DFT results

Task: estimate the r2SCAN result for a (001)-oriented film of La5Mg6Sr (about 8 Å thick ({110} on the underlying cubic axes)).
Answer: work function 3.4 eV

Q: What does MGGAC give for the AlAuTi (110) surface [I4mm] (8.3 Å film)?
A: The work function is 4.4 eV.

Task: estimate the HSE06 result for the AgBa2Cu (010) surface [P2_1/m] (6.9 Å film).
Answer: work function 2.4 eV

Q: What does PBEsol give for the PdRh5 (110) surface [P4/mmm] (3.8 Å film)?
A: The work function is 5.3 eV.

Q: What does r2SCAN give for a (100) film of FePd2Cu (about 8 Å thick ({110} on the underlying tetragonal axes), with Ag for the outermost Cu)?
A: The work function is 4.6 eV.

Q: What does LDA give for the (0001) surface of CoAl3 [P63/mmc] (7.5 Å film)?
A: The work function is 3.7 eV.

Q: What does PBEsol give for the CoNi3Pt2 (010) surface [Cm] (5.3 Å film) (remark: doubtful: the cells may differ in a second way, such as a distortion that only some of them made, so their differences needn't come from the stated change)?
A: The work function is 5.0 eV.

Q: What does HSE06 give for the AuBa2Cu (11-20) surface [R3m] (6.8 Å film)?
A: The work function is 2.6 eV.

Q: What does HSE06 give for the Pt2Te (0001) surface [P6_3/mmc] (13.0 Å film)?
A: The work function is 5.0 eV.

Q: What does r2SCAN give for a (0001)-oriented film of Ti2W3 (about 9 Å thick ({111} on the underlying cubic axes), with Ta for the outermost Ti)?
A: The work function is 3.6 eV.

Task: estimate the PBEsol result for the Pd5SiZn2 (100) surface [Pbam] (13.4 Å film).
Answer: work function 4.6 eV

Q: What does r2SCAN give for the InNi2Zr2 (110) surface [Cmmm] (11.3 Å film)?
A: The work function is 3.7 eV.

Q: What does r2SCAN give for a (010) film of Co2Pt2NiAl (about 7 Å thick (on the ordered crystal's own axes), with Ru for the outermost Al) (remark: doubtful)?
A: The work function is 4.9 eV.

Q: What does PBEsol give for the F2OSb2Sr2Zr2 (100) surface [I4/mmm] (6.5 Å film)?
A: The work function is 3.1 eV.

Task: estimate the PBEsol result for the Bi2In6Ni (10-10) surface [P-62m] (20.6 Å film).
Answer: work function 4.1 eV

Q: What does r2SCAN give for the Mg2NSc6 (111) surface [Fm-3m] (20.9 Å film)?
A: The work function is 4.0 eV.

Q: What does HSE06 give for the (11-20) surface of LiCaSn [P-6m2] (4.9 Å film) (remark: doubtful)?
A: The work function is 3.1 eV.

Task: estimate the HSE12 result for the Al2Os (100) surface [I4/mmm] (9.5 Å film).
Answer: work function 4.1 eV

Q: What does rev-vdW-DF2 give for the CuRu6Ta5 (001) surface [Immm] (6.6 Å film)?
A: The work function is 5.2 eV.

Q: What does r2SCAN+rVV10 give for the AuNiPt4 (101) surface [P4/mmm] (10.7 Å film)?
A: The work function is 5.2 eV.

Task: estimate the r2SCAN result for the (010) surface of LaAu3Ge [Cm] (6.5 Å film).
Answer: work function 3.7 eV

Q: What does rev-vdW-DF2 give for a sheet of HfTi2Te6 [P-31m] (4 layers) (remark: doubtful)?
A: The work function is 5.0 eV.

Q: What does HSE06 give for the AsHfMo (10-10) surface [P-62m] (18.3 Å film)?
A: The work function is 3.8 eV.

Q: What does HSE06 give for the BiC2Y4Zn (11-20) surface [P-6m2] (9.1 Å film)?
A: The work function is 2.9 eV.

Q: What does SCAN+rVV10 give for the Ag2Pt7 (0001) surface [P-31m] (13.8 Å film)?
A: The work function is 5.9 eV.

Q: What does r2SCAN give for the (0001) surface of Ni2Sn3 [P63/mmc] (6.2 Å film) (remark: doubtful)?
A: The work function is 3.9 eV.

Task: estimate the HSE06 result for a (10-11) film of AuAg4 (about 10 Å thick ({733} on the underlying cubic axes)).
Answer: work function 4.2 eV

Q: What does HSE06 give for the CuGa2Pd3 (010) surface [Ibam] (6.6 Å film)?
A: The work function is 4.7 eV.

Q: What does BLYP give for the (110) surface of In3Te [P4/mmm] (13.9 Å film)?
A: The work function is 3.7 eV.

Task: estimate the TASK result for a 2D sheet of BrCrSe [Pmmn] (2 layers).
Answer: work function 6.5 eV

Q: What does PBEsol give for the (101) surface of ThFe2Ge2 [I4/mmm] (11.3 Å film)?
A: The work function is 4.7 eV.

Task: estimate the r2SCAN result for the MgSi2SrZn2 (11-20) surface [P-3m1] (8.4 Å film).
Answer: work function 3.4 eV